Calculated properties

At the BLYP level, a (110) surface slab of aluminium arsenide (about 8 Å thick, with Sb for the outermost As) shows an ionization potential (IP) of 4.49 eV.
At the HSE06@PBE level, a two-dimensional crystal of orthorhombic thallous iodide [Cmcm] (2 layers) shows an ionization potential (IP) of 5.54 eV. When TlI (Cmcm) is measured, the ionisation energy is 5.6 eV (photoelectric emission).
According to PBE+D3(BJ), a two-dimensional crystal of berndtite (stannic sulfide) [P-3m1] (2 layers) has an ionization potential (IP) of 6.74 eV. Experimentally, SnS2 (P-3m1) has an ionisation energy of 6.54 eV.
At the PBE+D3 level, the (010) monoclinic GeSi2N4 surface [P2_1/m] (7.4 Å film) shows an ionization potential (IP) of 5.84 eV.